Simulation summary

We ran DFT-r2SCAN on an O atom (bonded to 1 Ga and 3 Zn; 3.19 Å from the defect) at an O vacancy (charge +2; the missing O was bonded to 1 Ga and 2 Zn; nearest metals Zn at 1.8 Å, Ga at 2.4 Å, Zn at 2.5 Å, Zn at 2.7 Å and Ga at 2.8 Å) in non-crystalline In–Ga–Zn oxide with [In]:[Ga]:[Zn] = 1:3:6 (remark: such values missed their lab check; a learned potential made the glass; includes a lasting rearrangement of the glass) and found that its C_Q(¹⁷O) is -2.69 MHz and its EFG asymmetry parameter η is 0.30.

We ran LAK on r²SCAN geometries on an O atom (bonded to 4 Zn; 3.14 Å from the defect) at an O vacancy (charge 0; the missing O was bonded to 1 Ga and 2 Zn; nearest metals Ga at 1.5 Å, Zn at 1.5 Å, Zn at 1.8 Å, Ga at 3.1 Å and Zn at 3.2 Å) in a-GaZnO (Ga:Zn = 1:5) (remark: such values missed their lab check; a learned potential made the glass) and found that its C_Q(¹⁷O) is -0.50 MHz.

We ran DFT-r2SCAN on an O atom (bonded to 3 Ga at 1.87 to 1.89 Å) in non-crystalline In–Ga–Zn oxide with [In]:[Ga]:[Zn] = 1:2:1 (defect-free quenched configuration #6) (remark: such values missed their lab check; a learned potential made the glass) and found that its C_Q(¹⁷O) is 6.32 MHz and its EFG asymmetry parameter η is 0.18.

When an O atom (bonded to 2 In and 1 Ga; 4.00 Å from the defect) at an O vacancy holding one H (charge -1; as H on metal; the missing O was bonded to 1 In, 1 Ga and 2 Zn; nearest metals Zn at 1.6 Å, Ga at 1.7 Å, Zn at 2.0 Å, In at 2.6 Å and Zn at 3.2 Å) in non-crystalline In–Ga–Zn oxide with [In]:[Ga]:[Zn] = 4:2:3 is calculated with LAK on r²SCAN geometries (remark: such values missed their lab check; a learned potential made the glass; it may ionize in a larger cell; metals trap two of the electrons, and in HSE06 such forms are almost never as stable as charge +1), the C_Q(¹⁷O) is 4.41 MHz.

When an O atom (bonded to 3 In and 1 Zn at 1.96 to 2.21 Å) in amorphous In-Zn oxide (In:Zn = 2:1) (defect-free, quenched sample 4) is calculated with HSE06 on r²SCAN geometries (remark: such values missed their lab check; a learned potential made the glass), the C_Q(¹⁷O) is 1.76 MHz.

When an O atom (bonded to 2 Ga and 1 Zn; 3.26 Å from the defect) at interstitial H (charge +1; as a hydroxyl; nearest metals Zn at 2.4 Å, Ga at 2.4 Å, Ga at 2.5 Å, Zn at 2.6 Å and Ga at 2.7 Å) in a-GaZnO (Ga:Zn = 2:1) is calculated with HSE06 on r²SCAN geometries (remark: such values missed their lab check; a learned potential made the glass), the C_Q(¹⁷O) is 6.08 MHz.

We ran DFT-r2SCAN on an O atom (neighbours Ga at 1.91 Å (which has 5 O), In at 2.00 Å (5 O), In at 2.11 Å (6 O); 2.51 Å from the defect) at interstitial H (charge -1; as H on metal; nearest metals In at 1.8 Å, In at 1.9 Å, In at 2.9 Å, In at 3.0 Å and Ga at 3.7 Å) in a-InGaO (In:Ga = 2:1) (remark: such values missed their lab check; a learned potential made the glass; usually not the lowest form at this charge; the sign means little, as η is near 1) and found that its C_Q(¹⁷O) is -4.55 MHz and its EFG asymmetry parameter η is 0.99.

When an O atom (bonded to 2 In and 2 Ga at 1.85 to 2.42 Å) in non-crystalline In–Ga–Zn oxide with [In]:[Ga]:[Zn] = 3:2:1 (defect-free quenched configuration #6) is calculated with HSE06 on r²SCAN geometries (remark: such values missed their lab check; a learned potential made the glass), the C_Q(¹⁷O) is 3.94 MHz.

When an O atom (bonded to 4 Zn at 1.87 to 2.28 Å) in a-GaZnO (Ga:Zn = 1:1) (defect-free quenched configuration #4) is calculated with HSE06 on r²SCAN geometries (remark: such values missed their lab check; a learned potential made the glass), the C_Q(¹⁷O) is -3.38 MHz.

We ran DFT-r2SCAN on an O atom (bonded to 1 In and 2 Ga at 1.86 to 2.18 Å) in a-InGaO (In:Ga = 1:2) (defect-free quenched configuration #7) (remark: such values missed their lab check; a learned potential made the glass) and found that its C_Q(¹⁷O) is 5.20 MHz and its EFG asymmetry parameter η is 0.28.

When an O atom (bonded to 3 Ga at 1.85 to 1.95 Å) (the 2nd highest in coupling of 3 such) in amorphous Ga2O3 (defect-free, quenched sample 6) is calculated with DFT-r2SCAN (remark: such values missed their lab check; a learned potential made the glass), the C_Q(¹⁷O) is 5.57 MHz and the EFG asymmetry parameter η is 0.51.

We ran LAK on r²SCAN geometries on an O atom (bonded to 4 In; 3.42 Å from the defect) at interstitial H (charge +1; as a hydroxyl; nearest metals In at 2.6 Å, In at 2.6 Å, In at 2.6 Å, In at 2.7 Å and In at 2.8 Å) in glassy In<sub>2</sub>O<sub>3</sub> (remark: such values missed their lab check; a learned potential made the glass) and found that its C_Q(¹⁷O) is 1.17 MHz.

When an O atom (bonded to 2 Ga and 1 Zn; 3.25 Å from the defect) at an O vacancy (charge +2; the missing O was bonded to 3 Ga; nearest metals Ga at 1.7 Å, Ga at 2.3 Å, Ga at 2.3 Å, Ga at 3.4 Å and Ga at 3.6 Å) in non-crystalline In–Ga–Zn oxide with [In]:[Ga]:[Zn] = 1:4:1 is calculated with DFT-r2SCAN (remark: such values missed their lab check; a learned potential made the glass), the C_Q(¹⁷O) is -4.89 MHz and the EFG asymmetry parameter η is 0.72.

We ran DFT-r2SCAN on an O atom (bonded to 1 In and 2 Ga at 1.85 to 2.14 Å) in non-crystalline In–Ga–Zn oxide with [In]:[Ga]:[Zn] = 5:1:6 (defect-free quenched configuration #5) (remark: such values missed their lab check; a learned potential made the glass) and found that its C_Q(¹⁷O) is 4.35 MHz and its EFG asymmetry parameter η is 0.42.

When an O atom (bonded to 3 In and 1 Zn; 2.23 Å from the defect) at an O vacancy holding two H (charge +2; as one H on metal and a hydroxyl; the missing O was bonded to 2 In and 1 Zn; nearest metals In at 1.8 Å, Zn at 2.5 Å, Zn at 2.7 Å, In at 2.8 Å and Zn at 3.2 Å) in non-crystalline In–Ga–Zn oxide with [In]:[Ga]:[Zn] = 2:1:2 is calculated with HSE06 on r²SCAN geometries (remark: such values missed their lab check; a learned potential made the glass; the structure isn't a minimum in HSE06; includes a lasting rearrangement of the glass), the C_Q(¹⁷O) is 2.47 MHz.

We ran LAK on r²SCAN geometries on an O atom (bonded to 3 In; 3.17 Å from the defect) at an O vacancy with one H 2.7 Å away (charge -1; as H on metal; the missing O was bonded to 2 In and 1 Zn; the metals nearest to the vacant site are Zn at 1.7 Å, In at 1.7 Å, In at 2.3 Å, Zn at 3.2 Å and In at 3.3 Å) in a-InGaZnO<sub>4</sub> (low density, 5.53 g/cc) (remark: such values missed their lab check; a learned potential made the glass; metals trap two of the electrons, and in HSE06 such forms are almost never as stable as charge +1) and found that its C_Q(¹⁷O) is 3.64 MHz.